DFT results

Calculations on a neutral Ga vacancy in CuGa2Mg6 (space group P-62m) (27-atom cell) with r2SCAN meta-GGA yield a DOS within ~0.4 eV of EF of 0.332 states/eV per atom.
Calculations on BaIrPtS6 (space group P312) with DFT-LDA yield a DOS within ~0.4 eV of EF of 0.826 states/eV per atom.
With HISS, we obtain for Na substituting for Cr (12-fold site) in Cr (space group Pm-3n) (1 in 32) (remark: doubtful: the cell isn't fully relaxed) a DOS within ~0.4 eV of EF of 0.460 states/eV per atom.
Calculations on a neutral Nb-on-Cu antisite in NbRh2Cu (space group P4/mmm) (32-atom cell) with r²SCAN+SOC yield a DOS within ~0.4 eV of EF of 0.430 states/eV per atom.
Calculations on a neutral C vacancy (site 8 of 8) in C8Si5Ta3 (space group Pm) (32-atom cell) with HSE06 hybrid DFT yield a DOS within ~0.4 eV of EF of 0.277 states/eV per atom.
Calculations on an Ag-for-Cu substitution in CuIn2Pd5 (space group Pbam) (1 in 4) with HSEsol yield a DOS within ~0.4 eV of EF of 0.235 states/eV per atom.
Calculations on S2SeSiY4 (space group P2/m) with HSE06 hybrid DFT yield a DOS within ~0.4 eV of EF of 0.282 states/eV per atom, a shear modulus (VRH average) of 54.88 GPa, an E_Hill of 135.0 GPa and an isotropic Poisson ratio (VRH) of 0.230.
With optPBE-vdW, we obtain for a Mo-for-Ta substitution in CHf2N3Ta2 (space group P-3m1) (1 in 8) a DOS within ~0.4 eV of EF of 0.316 states/eV per atom.
With HSE06 hybrid DFT, we obtain for Al8CuGd2Ge4Pt (space group C2/m) a DOS within ~0.4 eV of EF of 0.158 states/eV per atom, a spin polarization around the Fermi energy of 11.14 % and a maximum local spin moment of 7.115 μB.
Calculations on Ba3FeSn2O9 (space group P-3m1) with r2SCAN meta-GGA yield a DOS within ~0.4 eV of EF of 0.103 states/eV per atom, a spin polarization around the Fermi energy of 90.41 % and a maximum local spin moment of 3.461 μB.
Calculations on Cu3InO6 (space group C2/m) with HSE06 hybrid DFT yield a DOS within ~0.4 eV of EF of 0.004 states/eV per atom and a maximum local spin moment of 1.087 μB.
With r2SCAN meta-GGA, we obtain for AgCa2Zn5 (space group P21/m) a DOS within ~0.4 eV of EF of 0.444 states/eV per atom.
With HSE06 hybrid DFT, we obtain for a Li-for-Al substitution in MoSi2-type AlAu2 (space group I4/mmm) (1 in 9) a DOS within ~0.4 eV of EF of 0.206 states/eV per atom.
With HSE06 hybrid DFT, we obtain for a neutral P vacancy in ZrFe4P2 (space group P42/mnm) (28-atom cell) a DOS within ~0.4 eV of EF of 0.339 states/eV per atom, a spin polarization around the Fermi energy of -22.35 %, a net μ_spin per cell of 42.38 μB and a maximum local spin moment of 3.066 μB.
Calculations on a neutral Ni-on-Cu antisite defect (site 1 of 2) in Cu4Ni3 (space group I4/mmm) (35-atom cell) with GGA-PBEsol yield a DOS within ~0.4 eV of EF of 1.022 states/eV per atom, a spin polarization around the Fermi energy of -25.78 % and a maximum local spin moment of 0.455 μB.
Calculations on Cd substituting for In (site 3 of 3) in In3N2P (space group Cmc21) (1 in 12) with GGA-PBEsol yield a DOS within ~0.4 eV of EF of 0.122 states/eV per atom.
With HSE12, we obtain for AgAlAuHgSc4 (space group C2/m) a DOS within ~0.4 eV of EF of 0.464 states/eV per atom.
With BEEF-vdW, we obtain for a P-for-C substitution (next to 3 Mo and 3 Ti) in C2Mo3N2Ti5 (space group C2) (1 in 6) a DOS within ~0.4 eV of EF of 0.709 states/eV per atom.
Calculations on a N-for-S substitution in tetragonal AsCu3S4 (1 in 16) with DFT-LDA yield a DOS within ~0.4 eV of EF of 0.358 states/eV per atom.
Calculations on a neutral Li interstitial in Hf3SSe7Ti (space group P3m1) (36-atom cell) with rVV10 yield a DOS within ~0.4 eV of EF of 0.293 states/eV per atom.
Calculations on an Y-for-Ba substitution (14-fold site) in Ba5Ga5Sn (space group P-6m2) (1 in 15) with HSE06 hybrid DFT yield a DOS within ~0.4 eV of EF of 0.304 states/eV per atom.
Calculations on a Pt-for-Al substitution (site 1 of 3) in Al2Ti (space group Cmmm) (1 in 24) with HSE12s yield a DOS within ~0.4 eV of EF of 0.353 states/eV per atom.
With HSE06 hybrid DFT, we obtain for Cu4PdSb3Sr2 (space group C222) a DOS within ~0.4 eV of EF of 0.225 states/eV per atom.
With DFT-LDA, we obtain for a neutral S self-interstitial in AsS2Y3 (space group Immm) (30-atom cell) a DOS within ~0.4 eV of EF of 0.326 states/eV per atom.
Calculations on a neutral Ni-on-Co antisite defect (next to 10 Co and 2 Ni) in Co8Ni (space group I4/mmm) (27-atom cell) with GGA-PBEsol yield a DOS within ~0.4 eV of EF of 1.125 states/eV per atom, a spin polarization around the Fermi energy of -62.27 %, a net μ_spin per cell of 40.2 μB and a maximum local spin moment of 1.688 μB.
With HSE06 hybrid DFT, we obtain for Rb2WF4Cl2 (space group C2/m) a DOS within ~0.4 eV of EF of 0.030 states/eV per atom.
With r2SCAN meta-GGA, we obtain for an Au-for-vanadium substitution (12-fold site) in Se4V5 (space group I4/m) (1 in 15) a DOS within ~0.4 eV of EF of 0.777 states/eV per atom.
Calculations on a neutral Ge vacancy (site 2 of 5) in SnSi4Ge5 (space group R3m) (30-atom cell) with GGA-PBEsol (remark: doubtful: it relaxed to a cell whose proportions differ from the given one's by over 8%) yield a DOS within ~0.4 eV of EF of 0.211 states/eV per atom.
With GGA-PBEsol, we obtain for an In-for-Hf substitution in Co2HfSi2 (space group I4/mmm) (1 in 5) a DOS within ~0.4 eV of EF of 0.565 states/eV per atom.
With optB86b-vdW, we obtain for AuCuIn4 (space group P4/mmm) a DOS within ~0.4 eV of EF of 0.356 states/eV per atom.
With GGA-PBEsol, we obtain for a Ni-for-Cu substitution in As2CuU (space group P4/nmm) (1 in 8) a DOS within ~0.4 eV of EF of 1.517 states/eV per atom, a spin polarization around the Fermi energy of 74.12 %, a net μ_spin per cell of 16.49 μB and a maximum local spin moment of 1.833 μB.
Calculations on Sr2MgIn7 (space group P-4m2) with HSE06 hybrid DFT yield a DOS within ~0.4 eV of EF of 0.254 states/eV per atom.